Calculated properties

formula & theory & remark & 0 K thermochemical threshold energy [eV] \\
\hline
the gas-phase dissociative electron attachment e⁻ + Ru(allyl)2(CO) → Ru(allyl)2⁻ + CO & ωB97M-V//ωB97X-D3(BJ) & not checked against measurements; far from the other functionals & 0.57 \\
the gas-phase dissociative ionization e⁻ + Zr(O)H → ZrH⁺ + O + 2 e⁻ & B2GP-PLYP-D3(BJ)//ωB97X-D3(BJ) & not checked against measurements & 14.67 \\
gas-phase dissociative ionization e⁻ + SiF(OEt) → SiF⁺ + OEt + 2 e⁻ & B2GP-PLYP-D3(BJ)//ωB97X-D3(BJ) & not checked against measurements; a structure keeps a stray imaginary mode & 12.30 \\
gas-phase dissociative ionization e⁻ + ZnMe(CH2SiMe3) → Zn(CH2SiMe3)⁺ + CH3 + 2 e⁻ & r2SCAN-D4//ωB97X-D3(BJ) & not checked against measurements & 9.87 \\